formula & symmetry & system & method & result \\
\hline
monoclinic NpYLi$_{2}$S$_{4}$ & P2/m & - & r2SCAN & m$_{e}$*[010] 0.51 m0; conduction-band effective mass at 19° from the c axis 0.56 m0; effective electron mass at 19° to the a* axis 0.64 m0 \\
hexagonal CoSc$_{6}$P$_{2}$ & P$\bar{6}$2m & - & r2SCAN & volume dependence of the magnetic moment, ∂ln m/∂ln V 0.59; bulk modulus (K) 90.4 GPa \\
SnIr2Te6 & C2/m & - & HSE06 & calculated band gap 0.00 eV \\
Y3Rh2Ga4 & C2/m & - & r2SCAN & bulk modulus 92 GPa \\
triclinic C$_{11}$H$_{10}$BrF$_{3}$N$_{2}$O$_{3}$S & P$\bar{1}$ & - & r2SCAN+rVV10 & per-atom electron population of the occupied F(2p) states 5.1; occupied F 2p band centre relative to the VBM -5.63 eV \\
orthorhombic SnIn$_{2}$Rh$_{3}$Y$_{3}$ & Amm2 & - & r2SCAN & real part of the dielectric function at 633 nm 2.5; ε$_{2}$ at 633 nm 13 \\
orthorhombic AlZn$_{2}$Ir$_{2}$NiHf$_{3}$ & Amm2 & - & r2SCAN & mean interband ε″ (800–2500 nm) 44 \\
Ca8Zn3CoSi8O28 & P-4 & - & r2SCAN+U & effective mass of electrons 0.49 m0 \\
La4SbAs2Te & P2/m & - & r2SCAN+rVV10 & formation enthalpy -1.80 eV atom⁻¹ \\
tetragonal InHfPd$_{2}$ & P4/mmm & - & r2SCAN & hyperbolic window width 0.00 eV; mean interband ε″ (800–2500 nm) 29 \\
PbGeI4 & C2/m & - & r2SCAN+rVV10 shifted to the HSE06 gap & zero-frequency electronic refractive index 2.60; ε$_{inf}$ 6.74; n(589 nm) 2.84; Δn (long-wavelength limit) 0.087; birefringence Δn at 589 nm 0.126; photon energy at which the direct absorption coefficient reaches 1 μm⁻¹ 2.97 eV \\
AuTeCl7 & P-1 & - & r2SCAN+rVV10 & bulk modulus 11 GPa \\
tetragonal RhNdSi$_{3}$ & I4mm & - & r2SCAN & abs. cross section per particle volume (small sphere in water, 400–700 nm) 12 μm²/μm³; abs. cross section per particle volume (small sphere in water, 700–1350 nm) 4.7 μm²/μm³ \\
monoclinic Sc$_{20}$Si$_{12}$C & P2/m & - & r2SCAN & net magnetic moment μ 0.00 μB per atom \\
orthorhombic PdNa$_{2}$S$_{2}$ & Cmc2$_{1}$ & - & r2SCAN & average Bader charge of Na 0.86 e; average Bader charge of Pd 0.18 e; average Bader charge of S -0.95 e \\
orthorhombic NpTlCs$_{2}$Cl$_{6}$ & Pmmn & 237Np Mössbauer parameters & r2SCAN & Np Mössbauer isomer shift with respect to NpAl$_{2}$ 29 mm/s \\